Computed values

1. beryllium diphosphide (BeP<sub>2</sub>) in P2<sub>1</sub>/c: DFT (r2SCAN) bulk modulus 87 GPa
2. YCo<sub>4</sub>Sn<sub>3</sub>Sb<sub>9</sub> in R3: r2SCAN+rVV10 bulk modulus 94 GPa
3. LaCu<sub>3</sub>Mo<sub>6</sub>As<sub>2</sub>S<sub>6</sub> in R-3: DFT (r2SCAN) bulk modulus 107 GPa
4. Mg<sub>4</sub>RhAu<sub>6</sub>Ga<sub>6</sub> in Im-3m: DFT (PBEsol) bulk modulus 111 GPa